Computed values

| formula | space group | system | method | remark | result |
|---|---|---|---|---|---|
| double perovskite PtZnLa₂O₆ | - | substitutional europium impurity at the lanthanum site (Eu_La), in the growth that favours it most | r2SCAN with HSE06 band edges | - | formation energy with Fermi level at valence band top (charge 0) 0.16 eV; formation energy with Fermi level at valence band top (charge -1) 2.40 eV |
| fresnoite (TiBa₂Si₂O₈) | - | substitutional aluminum impurity at the titanium site (Al_Ti) | r2SCAN with HSE06 band edges | further charges may be stable | zero phonon line (electron capture at charge 0) 3.51 eV; relaxation energy (electron capture at charge 0) 1.52 eV; mean phonon energy (electron capture at charge 0) 52 meV; classical barrier to nonradiative capture (electron capture at charge 0) 0.66 eV; emission peak if radiative (electron capture at charge 0) 1.99 eV; emission width at 300 K (electron capture at charge 0) 0.76 eV |
| AlCuTeO₆ | P4₂nm, tetragonal | (110) surface, 3 O termination above Cu₂Al₂Te₂O₆ | DFT-r2SCAN | - | surface energy 1.1 J/m² |
| VAg₃Se₃S | R3m, rhombohedral | vanadium vacancy defect (Va_V) | DFT-HSE06 | - | transition level above valence band (+1/0) 0.33 eV; transition level below conduction band (+1/0) 1.22 eV; transition level above valence band (0/-1) 0.93 eV; transition level below conduction band (0/-1) 0.62 eV |
| BaIn₂As₂ (barium indium arsenide) | P2/m, monoclinic | (001) surface, Ba termination above In, from the bulk band edges | DFT-HSE06 | - | electron affinity 2.8 eV |
| CuMg₂InS₄ (copper magnesium indium sulfide) | I4̄2m, tetragonal | (001) surface, a half-occupied layer of CuIn termination above 2 S, from the bulk band edges | DFT-r2SCAN | - | ionization energy 4.8 eV |
| La₃BeAlS₇ (lanthanum beryllium aluminum sulfide) | P6₃, hexagonal | aluminum-on-beryllium antisite (Al_Be) | r2SCAN with HSE06 band edges | - | transition level above valence band (+1/0) 2.96 eV; transition level below conduction band (+1/0) 0.05 eV |
| P2TeS6 | R3 | self-trapped hole | r2SCAN+rVV10 | no self-trapped carrier was found | trapping energy 0.00 eV |
| L-Mg₂NF | - | nitrogen-on-fluorine antisite (N_F) | DD-RSH-CAM | - | transition level above valence band (+1/0) 0.90 eV; transition level below conduction band (+1/0) 3.98 eV; transition level above valence band (0/-1) 1.78 eV; transition level below conduction band (0/-1) 3.10 eV; transition level above valence band (-1/-2) 2.89 eV; transition level below conduction band (-1/-2) 2.00 eV |
| CsSbF₄ | Pbam, orthorhombic | substitutional oxygen impurity at the fluorine site (O_F), site 4h at 0.16 0.1 0.5 | r2SCAN with HSE06 band edges | - | transition level above valence band (0/-1) 2.67 eV; transition level below conduction band (0/-1) 3.17 eV |
| NpPt | Cmcm | (110) surface, ending in Pt over Np | DFT-r2SCAN | - | work function 3.8 eV |
| CaAuIn2 | Cmcm | dilute Ni solute | DFT-r2SCAN | it replaces Au; with a chemical potential of -0.77 eV for the replaced atom | heat of solution from its element 0.02 eV |
| InCdPS | R3m, rhombohedral | indium vacancy defect (Vac_In) | r2SCAN+rVV10 with HSE06 band edges | further charges may be stable | transition level above valence band (+3/+1) 0.27 eV; transition level below conduction band (+3/+1) 1.31 eV; transition level above valence band (+1/-1) 1.23 eV; transition level below conduction band (+1/-1) 0.35 eV; transition level above valence band (-1/-2) 1.27 eV; transition level below conduction band (-1/-2) 0.31 eV |
| ordered Hf₀.₅Zr₀.₅O₂ | Pc, monoclinic | tungsten–yttrium defect pair (W_Hf–Y_Hf), an ordered alloy | DFT-HSE06 | - | transition level above valence band (+1/0) 3.25 eV; transition level below conduction band (+1/0) 2.33 eV; transition level above valence band (0/-1) 3.67 eV; transition level below conduction band (0/-1) 1.92 eV; transition level above valence band (-1/-2) 4.82 eV; transition level below conduction band (-1/-2) 0.76 eV |
| CuSCN | P63mc | interstitial S | r2SCAN with HSE06 band edges | - | zero phonon line (hole capture at charge -1) 1.61 eV; relaxation energy (hole capture at charge -1) 0.76 eV; mean phonon energy (hole capture at charge -1) 28 meV; lower bound on the Huang Rhys factor (hole capture at charge -1) 27.3; classical barrier to nonradiative capture (hole capture at charge -1) 0.24 eV; emission peak if radiative (hole capture at charge -1) 0.85 eV |
| type-I clathrate Na₄Si₂₃ | - | neutral sodium vacancy defect (Vac_Na), site 2a at 0 0 0, Na-rich | DFT-r2SCAN | - | unrelaxed formation energy 0.50 eV |
| LaBa₂SbO₆ | R3̄, rhombohedral | substitutional manganese impurity at the antimony site (Mn_Sb) | r2SCAN with HSE06 band edges | - | emission width at 300 K (hole capture at charge -2) 0.69 eV |
| CuLa₃SiSe₇ | P6₃, hexagonal | silicon-on-copper antisite (Si_Cu), in the growth that favours it most | r2SCAN+rVV10 with HSE06 band edges | further charges may be stable | formation energy with Fermi level at valence band top (charge +3) -1.40 eV; formation energy with Fermi level at valence band top (charge +2) -1.02 eV; formation energy with Fermi level at valence band top (charge +1) -0.05 eV; formation energy with Fermi level at valence band top (charge -1) 3.95 eV |
| Ga₄ZnAs₄S | R3m, rhombohedral | substitutional carbon impurity at the arsenic site (C_As), site 3a at 0 0 0.75, in the growth that favours it most | r2SCAN with HSE06 band edges | - | formation energy with Fermi level at valence band top (charge 0) 1.66 eV; formation energy with Fermi level at valence band top (charge -1) 1.70 eV |
| MgZnTe2 | P-4m2 | Co on Mg's site | r2SCAN+rVV10 with HSE06 band edges | further charges may be stable | unpaired electrons (charge 0) 3; unpaired electrons (charge -1) 2 |
| Sc₃Ga₅O₁₂ (scandium gallium oxide) | Ia3̄d, cubic | gallium interstitial (Gaᵢ), in the growth that favours it most | r2SCAN with HSE06 band edges | further charges may be stable | formation energy with Fermi level at valence band top (charge +3) -5.51 eV; formation energy with Fermi level at valence band top (charge +1) 2.26 eV |
| zircon-type HfSiO₄ | - | phosphorus–vacancy defect pair (P_Si–Vac_Hf) | DFT-HSE06 | P_Si–v_Hf can rearrange into a lower defect; v_Hf(-4) may not be converged | binding energy (positive if they attract) (Fermi level at mid-gap) 1.72 eV |
| β-Si₃N₄ | - | boron–hafnium defect pair (B_Si–Hf_Si) | DFT-r2SCAN | some electrons of B_Si–Hf_Si(-3) may be the host's own; some electrons of Hf_Si(-2) may be the host's own | binding energy (positive if they attract) (B_Si(-1) + Hf_Si(-2) → B_Si–Hf_Si(-3)) -0.44 eV |
| alpha-GeTe | R3m | - | r2SCAN+rVV10 with HSE06 band edges | - | p type limit above valence band -0.44 eV; n type limit below conduction band 0.66 eV |